Computed values

Task: estimate the transition-state theory on rev-vdW-DF2//r2SCAN+rVV10 result for AlCl3 adsorbed on a full inhibitor layer of (dimethylamino)trimethylsilane (bound by SiMe3(NMe2) + H* → SiC3H9* + C2H7N; 0.7 per nm²) on methylated a-SiO₂ representing SiOCH, with surface densities of 2.8 nm⁻² for Si-CH₃ and 1.4 nm⁻² for OH (1.45 nm² cell, gas at 10 Pa) (remark: not checked against measurements; one patch of a glass that a learned potential made; the slab may have a lower form; with estimated vibrations).
Answer: lg θ_eq for molecular adsorption at 250 °C, with no reactions considered -4.3

Task: estimate the transition-state theory on ωB97M-V//r2SCAN+rVV10 result for phenylphosphonic acid adsorbed on amorphous Al₂O₃ with 7.2 OH/nm² (1.11 nm² cell, gas at 10 Pa) (remark: not checked against measurements; includes a surface proton's move; one patch of a glass that a learned potential made; the slab has a lower form).
Answer: lg θ_eq for molecular adsorption at 250 °C, with no reactions considered 0.0

Task: estimate the transition-state theory on HSE06-D3(BJ)//r2SCAN+rVV10 result for Mo(CO)6 adsorbed on a full inhibitor layer of pivalic acid (bound by tBuCOOH + NH2* → C5H9O2* + NH3; 3.4 per nm²) on amorphous Si3N4 with 4.3 NH2 and 4.3 NH per nm² (1.16 nm² cell, gas at 10 Pa) (remark: not checked against measurements; one patch of a glass that a learned potential made; the slab has a lower form; with estimated vibrations).
Answer: lg θ_eq for molecular adsorption at 250 °C, with no reactions considered -9.6

Q: What does transition-state theory on rev-vdW-DF2//r2SCAN+rVV10 give for (cyclopentadienyl)tris(dimethylamido)hafnium adsorbed on a full inhibitor layer of benzenethiol (bound by PhSH → C6H5S* + ½ H2; 5.4 per nm²), less one molecule per cell, on clean (111) surface of copper (1.48 nm² cell, gas at 10 Pa) (remark: not checked against measurements; with estimated vibrations)?
A: The lg θ_eq for molecular adsorption at 250 °C, with no reactions considered is -10.5.

Task: estimate the transition-state theory on rev-vdW-DF2//r2SCAN+rVV10 result for Mo(CO)6 adsorbed on a full inhibitor layer of pyridine (bound by pyridine → C5H4N* + ½ H2; 4.7 per nm²), less one molecule per cell, on clean (110) surface of tungsten (1.48 nm² cell, gas at 10 Pa) (remark: not checked against measurements; with estimated vibrations).
Answer: lg θ_eq for molecular adsorption at 250 °C, with no reactions considered -6.4

Q: What does transition-state theory on optB88-vdW//r2SCAN+rVV10 give for (cyclopentadienyl)tris(dimethylamido)hafnium adsorbed on a full inhibitor layer of benzenethiol (bound by PhSH + OH* → C6H5S* + H2O; 4.2 per nm²) on amorphous HfO₂ with 6.7 OH/nm² (1.19 nm² cell, gas at 10 Pa) (remark: not checked against measurements; one patch of a glass that a learned potential made; with estimated vibrations)?
A: The lg θ_eq for molecular adsorption at 250 °C, with no reactions considered is -5.9.

Task: estimate the transition-state theory on optB88-vdW//r2SCAN+rVV10 result for (diisopropylamino)silane adsorbed on a full inhibitor layer of butanethiol (bound by BuSH → C4H9S* + ½ H2; 5.9 per nm²) on bare Mo(110) (1.54 nm² cell, gas at 10 Pa) (remark: not checked against measurements; with estimated vibrations).
Answer: lg θ_eq for molecular adsorption at 250 °C, with no reactions considered -9.0

Q: What does transition-state theory on rev-vdW-DF2//r2SCAN+rVV10 give for MoO2Cl2 adsorbed on a full inhibitor layer of butanal (bound by butanal + H* → C4H9O*; 3.0 per nm²) on hydroxylated monoclinic ZrO₂(1̄11) facet bearing 4.5 bridging OH groups per square nanometer (1.33 nm² cell, gas at 10 Pa) (remark: not checked against measurements; it binds more strongly between the inhibitors; rates may be too high at low temperature; with estimated vibrations)?
A: The lg θ_eq for molecular adsorption at 400 °C, with no reactions considered is -6.5.

Q: What does transition-state theory on rev-vdW-DF2//r2SCAN+rVV10 give for H2 adsorbed on a full inhibitor layer of hexafluoroacetylacetone (enol) (bound by Hhfac → C5HO2F6* + ½ H2; 2.5 per nm²) on clean (0001) surface of ruthenium (1.57 nm² cell, gas at 10 Pa) (remark: r2SCAN+rVV10 missed its lab check on layers' densities and losses; the adsorbed molecule has a nearly broken bond)?
A: The lg θ_eq for molecular adsorption at 250 °C, with no reactions considered is -8.4.

Task: estimate the transition-state theory on optB88-vdW//r2SCAN+rVV10 result for bis(cyclopentadienyl)dihydridomolybdenum adsorbed on clean TiN(100) (1.16 nm² cell, gas at 10 Pa) (remark: not checked against measurements; crowded by its periodic images; the adsorbed molecule has a nearly broken bond).
Answer: lg θ_eq for molecular adsorption at 250 °C, with no reactions considered 0.0

Task: estimate the transition-state theory on r2SCAN+rVV10 result for MoO2Cl2 adsorbed on a full inhibitor layer of (dimethylamino)trimethylsilane (bound by SiMe3(NMe2) → SiC3H9* + C2H6N*; 1.3 per nm²) on bare C54-TiSi2(001) (1.57 nm² cell, gas at 10 Pa) (remark: not checked against measurements; the slab has a lower form; with estimated vibrations).
Answer: lg θ_eq for molecular adsorption at 400 °C, with no reactions considered 0.0